Calculated properties

When a lithium atom occupying a tin lattice site (site 1 of 4) in monoclinic Sn4GeSeTe4 (#8) (25% Li) is calculated with DFT-r2SCAN (remark: doubtful: it relaxed to a cell whose proportions differ from the given one's by over 8%), the calculated widest DOS gap near the Fermi level EF is 0.412 eV and the calculated HOMO-LUMO gap is 0.000 eV.
We ran DFT-PBE on Rb4STe (R-3m) and found that its calculated widest DOS gap near the Fermi level EF is 1.775 eV and its calculated HOMO-LUMO gap is 1.775 eV.
We ran HSE06@PBE on a neutral hafnium-on-tin antisite defect in orthorhombic HfSnO4 (#65) (24-atom cell) and found that its calculated widest DOS gap near the Fermi level EF is 4.132 eV and its calculated HOMO-LUMO gap is 4.132 eV.
We ran rev-vdW-DF2 on rhombohedral GeSb2Te4 (#160) and found that its calculated widest DOS gap near the Fermi level EF is 0.260 eV and its calculated HOMO-LUMO gap is 0.260 eV.